Simulation summary

DFT-PBE predicts that Al3BSb4 (space group P-43m) has a BSb–AlSb mixing energy (F-43m endmembers as reference) of 112.2 meV atom⁻¹.
DFT (LDA) predicts that tetragonal AlBSb2 (space group P-4m2) (remark: doubtful: it includes the strain energy of another functional's geometry) has a BSb–AlSb mixing energy (F-43m endmembers as reference) of 180.2 meV atom⁻¹.